DFT results

Q: What does a learned potential, on a structure that it relaxed and DFT didn't give for Y₃InO₆ (space group R3̄, rhombohedral) (partner: Ag(001), face: (2 1 4))?
A: The MLIP work of adhesion Wad with Ag(001) (MLIP-relaxed structure, no DFT relaxation) is 0.78 J m⁻², the wetting ratio with Ag(001) from a machine-learned potential (structure relaxed with that potential, not with DFT) is 0.30 and the MLIP interfacial energy with Ag(001) (MLIP-relaxed geometry, no DFT relaxation) is 2.01 J m⁻².